Relaxed structures from a DFT study of Si on Ga's site at the P core of the 90° Shockley partial in GaP (F-43m)

They can include metastable forms and reference structures, such as a clean host or a free molecule. Learned potentials proposed many of the starting structures, and made any amorphous part.

The defect in the dipole's cell (Ga287P288Si, net moment 1 μB), relaxed in r2SCAN:
576
Lattice="18.8726 -18.9398 0.0166 21.1277 18.9398 -0.0294 0 0 15.4207" pbc="T T T"
Ga 21.845 -15.378 0.011
P 21.748 -13.014 0.009
Ga 17.306 -12.218 0.01
P 10.556 -9.863 0.018
P 17.278 -9.853 0.009
P 23.919 -9.839 0.006
Ga 19.509 -9.068 0.009
P 19.546 -6.704 0.01
P 26.153 -6.724 0.015
Ga 28.362 -5.973 0.008
Ga 8.265 -5.876 0.015
Ga 15.1 -5.899 0.003
Ga 21.772 -5.914 0.012
P 21.907 -3.551 0.002
P 8.175 -3.515 0.012
P 15.228 -3.538 0
Ga 3.656 -2.754 0.01
Ga 17.497 -2.754 0.007
Ga 24.128 -2.736 0.018
P 17.825 -0.405 0.008
P 24.427 -0.394 -0.008
Ga 1.053 0.399 0.01
Ga 7.59 0.391 0.049
Ga 20.052 0.407 -0.004
P 34.082 2.718 -0.003
P 20.331 2.761 0.005
P 13.81 2.889 -0.003
Ga 16.002 3.607 0.006
Ga 22.572 3.561 0.005
Ga 36.307 3.568 -0.017
P 29.424 5.843 0.026
P 16.073 5.95 0.009
P 22.682 5.922 0.003
Ga 18.278 6.721 0.003
Ga 24.923 6.7 0.006
Ga 31.669 6.68 -0.006
P 11.668 9.053 -0.007
P 18.296 9.074 0.003
P 24.956 9.068 -0.001
Ga 13.878 9.81 0.026
Ga 20.506 9.867 -0.005
Ga 27.192 9.862 0.007
P 20.464 12.228 -0.013
P 27.165 12.232 -0.009
Ga 16.052 12.945 -0.01
Ga 22.68 13.02 -0.015
P 22.566 15.38 -0.027
Ga 18.128 16.151 -0.024
P 3.298 -0.4 0.065
Ga 29.396 3.442 0.073
P 13.854 12.158 0.063
Ga 30.654 -2.864 0.171
Ga 13.384 0.589 0.237
P 31.246 -0.58 0.693
Ga 11.16 0.585 1.297
P 33.308 -0.595 1.617
P 11.772 -3.427 1.79
P 10.551 2.831 1.828
P 16.325 -16.168 1.929
Ga 18.543 -15.368 1.936
P 18.429 -13.01 1.935
P 25.04 -12.98 1.916
Ga 13.912 -12.251 1.936
Ga 20.646 -12.223 1.936
P 13.909 -9.865 1.932
P 20.612 -9.862 1.935
P 27.217 -9.86 1.921
Ga 16.154 -9.067 1.938
Ga 22.826 -9.07 1.937
Ga 29.434 -9.132 1.927
Ga 9.439 -9.028 1.949
P 29.424 -6.79 1.931
P 16.196 -6.695 1.943
P 22.855 -6.711 1.938
P 9.45 -6.631 1.937
Ga 18.442 -5.913 1.94
Ga 25.068 -5.939 1.94
Ga 11.71 -5.814 1.874
P 25.161 -3.576 1.937
P 4.824 -3.529 1.945
P 18.575 -3.549 1.944
Ga 33.73 -2.916 1.91
Ga 27.359 -2.797 1.94
Ga 14.124 -2.695 1.908
Ga 20.822 -2.747 1.934
P 27.666 -0.45 1.885
P 21.097 -0.392 1.939
Ga 23.337 0.417 1.914
Ga 37.771 0.415 1.89
P 4.07 2.764 1.92
P 17.039 2.76 1.934
P 23.682 2.763 1.93
Ga 32.835 3.435 1.921
Ga 25.97 3.515 1.926
Ga 6.24 3.61 1.89
Ga 19.252 3.557 1.937
Ga 12.713 3.671 1.903
P 32.79 5.839 1.914
P 19.359 5.918 1.932
P 26.051 5.891 1.929
P 12.762 6 1.929
Ga 8.367 6.739 1.878
Ga 14.978 6.715 1.937
Ga 21.579 6.716 1.931
P 14.985 9.058 1.949
P 21.613 9.08 1.926
P 28.335 9.061 1.934
Ga 17.188 9.843 1.932
Ga 23.84 9.872 1.925
P 17.15 12.197 1.927
P 23.812 12.238 1.917
Ga 19.348 13.001 1.916
Ga 26.041 13.045 1.921
P 19.236 15.359 1.901
Ga 21.429 16.168 1.9
P 21.116 18.53 1.903
Ga 31.624 -6.049 2.026
Ga 7.057 -2.683 1.979
P 14.632 -0.38 1.983
Ga 4.448 0.407 1.978
Ga 16.828 0.397 1.961
Ga 28.308 6.667 1.957
P 31.557 -3.709 2.131
P 6.734 -0.328 2.1
P 30.483 2.65 2.054
Ga 29.838 0.363 2.336
P 11.314 -0.348 3.524
P 36.601 -0.412 3.745
Ga 34.308 0.39 3.687
P 12.814 -6.631 3.835
P 28.323 -3.766 3.843
Ga 10.757 -2.641 3.771
P 24.38 -0.404 3.846
Ga 1.077 0.404 3.839
Ga 26.593 0.381 3.779
P 34.051 2.738 3.824
P 13.74 2.768 3.82
P 7.28 2.889 3.839
Ga 36.3 3.554 3.818
Ga 9.477 3.657 3.772
P 9.465 5.998 3.799
P 24.977 9.088 3.85
P 20.457 12.215 3.844
P 27.22 12.29 3.844
Ga 22.671 13.009 3.842
P 22.553 15.369 3.83
Ga 18.116 16.17 3.812
P 19.65 -16.174 3.862
Ga 21.855 -15.378 3.867
P 15.068 -13.022 3.858
P 21.745 -13.02 3.863
Ga 17.303 -12.227 3.861
Ga 23.948 -12.23 3.858
P 10.559 -9.865 3.871
P 17.278 -9.862 3.861
P 23.907 -9.876 3.861
Ga 19.508 -9.075 3.862
Ga 26.114 -9.114 3.854
Ga 12.793 -9.024 3.853
P 26.115 -6.773 3.863
P 19.547 -6.712 3.863
Ga 28.332 -6.086 3.865
Ga 15.081 -5.871 3.869
Ga 21.77 -5.915 3.864
Ga 8.338 -5.77 3.871
P 21.893 -3.555 3.862
P 34.827 -3.618 3.854
P 15.181 -3.502 3.879
P 8.358 -3.357 3.874
Ga 3.635 -2.765 3.863
Ga 24.113 -2.759 3.864
Ga 17.473 -2.739 3.872
P 3.302 -0.405 3.862
P 17.809 -0.39 3.93
Ga 13.523 0.388 3.893
Ga 20.054 0.407 3.894
P 27.069 2.712 3.881
P 20.342 2.762 3.864
Ga 15.949 3.543 3.856
Ga 22.582 3.564 3.859
P 16.044 5.904 3.862
P 22.692 5.929 3.857
P 29.424 5.857 3.912
Ga 18.256 6.693 3.859
Ga 24.936 6.712 3.854
Ga 31.676 6.678 3.851
Ga 11.668 6.75 3.852
P 11.66 9.089 3.857
P 18.284 9.051 3.856
Ga 13.882 9.805 3.88
Ga 20.495 9.854 3.853
Ga 27.218 9.901 3.854
P 13.864 12.143 3.912
Ga 16.045 12.964 3.855
Ga 29.398 3.466 3.975
Ga 30.44 -2.916 4.078
Ga 7.727 0.582 4.099
P 29.874 -0.612 4.616
Ga 9.945 0.578 5.166
P 27.815 -0.601 5.536
P 33.439 -0.462 5.657
Ga 37.73 0.402 5.69
P 10.519 2.825 5.684
Ga 8.37 6.733 5.742
P 19.226 15.371 5.746
P 21.118 18.541 5.728
P 16.301 -16.176 5.778
Ga 18.528 -15.38 5.787
P 18.419 -13.018 5.791
P 25.038 -12.98 5.799
Ga 13.948 -12.211 5.787
Ga 20.64 -12.231 5.792
P 20.606 -9.869 5.792
P 27.219 -9.86 5.781
P 13.927 -9.839 5.778
Ga 16.169 -9.057 5.787
Ga 22.819 -9.077 5.787
Ga 29.432 -9.115 5.806
Ga 9.44 -9.028 5.798
P 29.427 -6.775 5.814
P 16.209 -6.692 5.784
P 22.846 -6.721 5.791
P 9.45 -6.633 5.797
Ga 25.061 -5.959 5.791
Ga 18.453 -5.912 5.79
Ga 11.708 -5.816 5.781
P 4.801 -3.556 5.783
P 18.585 -3.552 5.789
P 25.138 -3.606 5.793
P 11.761 -3.425 5.781
Ga 27.346 -2.906 5.77
Ga 33.73 -2.828 5.771
Ga 7.02 -2.698 5.783
Ga 14.085 -2.676 5.829
Ga 20.828 -2.749 5.793
P 21.15 -0.398 5.803
Ga 4.294 0.398 5.82
Ga 16.67 0.405 5.849
Ga 23.379 0.42 5.791
P 4.064 2.767 5.783
P 17.019 2.758 5.791
P 23.679 2.77 5.791
Ga 19.246 3.548 5.787
Ga 25.946 3.55 5.786
Ga 32.921 3.544 5.793
Ga 6.243 3.611 5.789
Ga 12.719 3.582 5.753
P 12.747 5.941 5.768
P 19.355 5.912 5.787
P 26.044 5.915 5.79
P 32.843 5.912 5.775
Ga 14.96 6.693 5.789
Ga 21.578 6.708 5.784
Ga 28.296 6.702 5.814
P 14.977 9.041 5.803
P 21.611 9.071 5.78
P 28.33 9.083 5.79
Ga 17.183 9.829 5.781
Ga 23.839 9.857 5.779
P 17.151 12.182 5.773
P 23.804 12.223 5.769
Ga 19.344 13.007 5.767
Ga 26.031 13.025 5.766
Ga 21.424 16.176 5.753
Ga 31.635 -6.046 5.853
P 31.602 -3.706 5.92
P 6.481 -0.383 5.857
P 30.687 2.702 5.908
P 14.378 -0.323 5.951
Ga 31.301 0.407 6.176
P 9.793 -0.372 7.374
Ga 10.402 -2.665 7.618
P 36.743 -0.421 7.649
Ga 26.853 0.386 7.625
Ga 34.538 0.371 7.553
Ga 9.492 3.628 7.627
P 19.639 -16.175 7.717
Ga 21.845 -15.377 7.722
P 15.073 -13.01 7.717
P 21.748 -13.013 7.719
Ga 17.306 -12.219 7.721
Ga 23.944 -12.189 7.714
P 10.56 -9.855 7.728
P 17.278 -9.853 7.72
P 23.92 -9.838 7.715
Ga 19.509 -9.068 7.72
Ga 26.135 -9.071 7.707
Ga 12.803 -9.046 7.71
P 12.844 -6.669 7.689
P 19.548 -6.703 7.722
P 26.16 -6.715 7.719
Ga 28.374 -5.956 7.738
Ga 8.265 -5.875 7.726
Ga 15.104 -5.896 7.715
Ga 21.775 -5.911 7.72
P 28.439 -3.59 7.748
P 34.829 -3.647 7.687
P 8.176 -3.515 7.723
P 15.233 -3.537 7.713
P 21.906 -3.546 7.723
Ga 3.654 -2.754 7.72
Ga 17.504 -2.752 7.723
Ga 24.134 -2.748 7.716
P 17.834 -0.404 7.722
P 24.547 -0.403 7.654
Ga 1.051 0.399 7.72
Ga 20.064 0.405 7.712
P 27.114 2.733 7.686
P 34.081 2.715 7.702
P 7.332 2.777 7.696
P 20.336 2.761 7.718
P 13.809 2.89 7.707
Ga 16 3.61 7.717
Ga 22.577 3.562 7.718
Ga 36.306 3.566 7.691
P 22.684 5.922 7.716
P 29.432 5.869 7.735
P 9.46 5.971 7.665
P 16.071 5.952 7.719
Ga 11.668 6.721 7.696
Ga 18.276 6.724 7.713
Ga 24.927 6.696 7.723
Ga 31.678 6.692 7.705
P 11.66 9.064 7.711
P 18.294 9.076 7.712
P 24.958 9.065 7.713
Ga 13.877 9.805 7.732
Ga 20.504 9.869 7.706
Ga 27.193 9.864 7.719
P 20.463 12.23 7.697
P 27.165 12.233 7.703
Ga 16.047 12.945 7.696
Ga 22.679 13.02 7.695
P 22.564 15.381 7.682
Ga 18.121 16.15 7.679
P 3.297 -0.4 7.776
Ga 7.591 0.391 7.76
Ga 29.42 3.482 7.783
P 13.852 12.148 7.763
Ga 30.664 -2.894 7.904
Ga 13.382 0.591 7.949
P 31.283 -0.604 8.375
Ga 11.159 0.586 9.008
P 33.326 -0.603 9.325
P 11.773 -3.426 9.501
P 10.55 2.832 9.539
P 16.322 -16.168 9.638
Ga 18.541 -15.368 9.646
P 18.429 -13.009 9.646
P 25.04 -12.979 9.627
Ga 13.916 -12.247 9.647
Ga 20.647 -12.222 9.646
P 13.913 -9.861 9.643
P 20.615 -9.86 9.645
P 27.216 -9.856 9.631
Ga 16.158 -9.064 9.649
Ga 22.829 -9.066 9.645
P 22.862 -6.706 9.646
P 9.451 -6.63 9.648
Ga 25.077 -5.929 9.641
Ga 11.711 -5.812 9.585
P 25.186 -3.566 9.645
Ga 33.749 -2.921 9.628
Ga 14.124 -2.694 9.618
P 21.151 -0.391 9.634
P 27.741 -0.439 9.617
Ga 23.417 0.408 9.594
Ga 37.757 0.413 9.594
P 4.07 2.765 9.631
P 17.039 2.762 9.643
P 23.701 2.759 9.635
Ga 32.839 3.442 9.629
Ga 6.24 3.612 9.601
Ga 19.253 3.559 9.645
Ga 12.712 3.672 9.613
P 32.797 5.844 9.624
P 19.359 5.92 9.641
P 26.06 5.882 9.645
P 12.761 6.001 9.638
Ga 8.367 6.742 9.588
Ga 14.977 6.717 9.647
Ga 21.579 6.717 9.642
P 21.612 9.08 9.636
P 28.336 9.063 9.647
Ga 17.186 9.845 9.641
Ga 23.84 9.871 9.636
P 17.147 12.199 9.635
P 23.811 12.238 9.627
Ga 19.345 13.003 9.625
Ga 26.04 13.045 9.632
P 19.232 15.362 9.608
Ga 21.425 16.169 9.608
P 21.107 18.531 9.61
Ga 29.43 -9.121 9.653
Ga 9.44 -9.026 9.661
P 29.419 -6.776 9.669
P 16.201 -6.691 9.655
Ga 31.634 -6.075 9.732
Ga 18.448 -5.909 9.652
P 4.823 -3.529 9.656
P 18.587 -3.545 9.661
Ga 27.391 -2.782 9.673
Ga 7.056 -2.683 9.689
Ga 20.838 -2.743 9.654
P 14.633 -0.379 9.691
Ga 4.447 0.407 9.688
Ga 16.828 0.399 9.669
P 30.499 2.672 9.749
Ga 25.989 3.502 9.654
Ga 28.313 6.671 9.673
P 14.983 9.059 9.659
P 31.592 -3.75 9.838
P 6.732 -0.328 9.81
Ga 29.945 0.372 10.018
P 11.313 -0.348 11.235
Ga 34.303 0.386 11.407
P 12.815 -6.631 11.545
Ga 10.755 -2.642 11.48
P 36.601 -0.412 11.458
Ga 1.071 0.405 11.547
P 34.048 2.736 11.536
P 13.74 2.767 11.528
P 7.28 2.889 11.55
Ga 36.297 3.552 11.529
Ga 9.476 3.657 11.483
P 9.465 5.998 11.509
P 22.55 15.37 11.539
Ga 18.123 16.171 11.526
P 19.649 -16.173 11.572
Ga 21.855 -15.376 11.578
P 15.069 -13.022 11.569
P 21.746 -13.017 11.573
Ga 17.304 -12.226 11.571
Ga 23.95 -12.226 11.569
P 10.56 -9.866 11.582
P 17.281 -9.861 11.572
P 23.911 -9.87 11.571
Ga 19.512 -9.072 11.573
Ga 26.119 -9.11 11.564
Ga 12.793 -9.024 11.563
P 26.12 -6.763 11.57
P 19.556 -6.708 11.575
Ga 28.326 -6.052 11.606
Ga 15.082 -5.87 11.579
Ga 21.781 -5.91 11.572
Ga 8.337 -5.771 11.582
P 34.839 -3.62 11.574
P 15.182 -3.5 11.588
P 21.924 -3.55 11.585
P 8.357 -3.358 11.584
Ga 3.633 -2.764 11.572
Ga 17.473 -2.736 11.581
Ga 24.148 -2.74 11.564
P 3.298 -0.405 11.571
P 17.821 -0.388 11.63
P 24.414 -0.395 11.557
Ga 26.656 0.336 11.557
Ga 13.523 0.388 11.601
Ga 20.072 0.407 11.583
P 27.087 2.687 11.612
P 20.345 2.763 11.568
Ga 15.948 3.545 11.565
Ga 22.588 3.558 11.563
P 16.044 5.906 11.573
P 22.695 5.924 11.564
P 29.428 5.85 11.623
Ga 11.67 6.746 11.563
Ga 18.255 6.694 11.568
Ga 24.938 6.708 11.565
Ga 31.678 6.676 11.562
P 11.664 9.083 11.569
P 18.284 9.053 11.565
P 24.977 9.085 11.56
Ga 13.886 9.802 11.595
Ga 20.494 9.855 11.563
Ga 27.218 9.899 11.567
P 13.869 12.138 11.628
P 20.455 12.217 11.554
P 27.219 12.289 11.555
Ga 16.049 12.963 11.568
Ga 22.67 13.01 11.551
P 28.333 -3.698 11.652
Ga 29.407 3.456 11.685
Ga 30.526 -2.892 11.76
Ga 7.727 0.582 11.809
P 30.121 -0.628 12.135
Ga 9.945 0.578 12.876
P 27.766 -0.619 13.417
P 33.484 -0.459 13.407
Ga 37.729 0.402 13.404
P 10.519 2.824 13.393
P 21.117 18.541 13.44
P 16.301 -16.175 13.489
Ga 18.528 -15.378 13.497
P 18.422 -13.015 13.501
P 25.039 -12.979 13.509
Ga 13.945 -12.214 13.497
Ga 20.643 -12.226 13.502
P 20.613 -9.861 13.502
P 27.221 -9.86 13.491
P 13.926 -9.841 13.488
Ga 16.168 -9.058 13.497
Ga 22.828 -9.067 13.497
Ga 29.436 -9.122 13.515
Ga 9.439 -9.032 13.508
P 29.437 -6.78 13.524
P 16.209 -6.693 13.493
P 22.859 -6.703 13.504
P 9.449 -6.636 13.507
Ga 25.084 -5.96 13.504
Ga 18.453 -5.911 13.499
Ga 11.706 -5.817 13.491
P 4.8 -3.556 13.492
P 18.585 -3.552 13.497
P 25.222 -3.575 13.512
P 11.76 -3.426 13.49
Si 27.362 -2.825 13.501
Ga 33.748 -2.824 13.493
Ga 7.019 -2.698 13.493
Ga 14.082 -2.675 13.537
Ga 20.828 -2.748 13.499
P 21.138 -0.397 13.504
Ga 4.292 0.398 13.529
Ga 23.363 0.42 13.491
P 4.064 2.768 13.493
P 17.02 2.758 13.498
P 23.677 2.768 13.499
Ga 19.246 3.547 13.493
Ga 25.948 3.541 13.501
Ga 32.915 3.536 13.506
Ga 6.243 3.611 13.499
Ga 12.721 3.577 13.463
P 12.75 5.934 13.477
P 19.355 5.911 13.494
P 26.044 5.909 13.5
P 32.841 5.905 13.487
Ga 8.371 6.732 13.452
Ga 14.961 6.692 13.502
Ga 21.578 6.706 13.491
Ga 28.297 6.691 13.526
P 14.979 9.041 13.519
P 21.61 9.07 13.488
P 28.33 9.076 13.501
Ga 17.185 9.829 13.493
Ga 23.838 9.858 13.486
P 17.154 12.182 13.487
P 23.803 12.223 13.477
Ga 19.346 13.008 13.479
Ga 26.03 13.025 13.476
P 19.23 15.372 13.461
Ga 21.427 16.177 13.465
Ga 31.646 -6.042 13.571
P 31.618 -3.703 13.635
P 6.479 -0.383 13.566
Ga 16.674 0.405 13.55
P 30.683 2.684 13.618
P 14.381 -0.323 13.657
Ga 31.323 0.39 13.845
P 9.793 -0.373 15.084
Ga 10.401 -2.666 15.328
Ga 26.701 0.339 15.333
Ga 34.559 0.381 15.29
Ga 9.492 3.627 15.337
P 19.64 -16.175 15.427
P 15.073 -13.009 15.428
Ga 23.944 -12.191 15.424
Ga 12.799 -9.051 15.419
Ga 26.135 -9.082 15.419
P 12.841 -6.673 15.399
P 28.403 -3.578 15.389
P 34.837 -3.647 15.407
P 36.757 -0.42 15.373
P 27.082 2.692 15.401
P 7.332 2.776 15.405
P 9.461 5.97 15.374
Ga 11.672 6.712 15.403
